Simulation summary

| Crystal | Case | Functional | Remark | Result |
|---|---|---|---|---|
| silicon (100) surface in the 2×1 reconstruction with one hydrogen atom bonded to each dimer atom | C atom (in C4F5; bonded to 2 C, and to Si of the surface) of reacted hexafluorobutadiene (split into C4F5 (on Si) and F (on Si)), areal coverage of 0.85 per square nanometer | PBEsol ΔSCF on r2SCAN+rVV10 geometries | not checked against measurements; other products may be lower | core-level C 1s binding-energy shift (relative to C bonded to 2 C and F in gaseous C4F6) -4.58 eV |
| gas-phase reaction MgCp(NEt2) → MgCp + NEt2 | - | a collision-limit estimate on ωB97M-V//PBE0-D3(BJ) | not checked against measurements | log10(k∞,max/s⁻¹) at 200 °C -14.9; log10(k∞,max/s⁻¹) at 300 °C -9.0; log10(k∞,max/s⁻¹) at 400 °C -4.9 |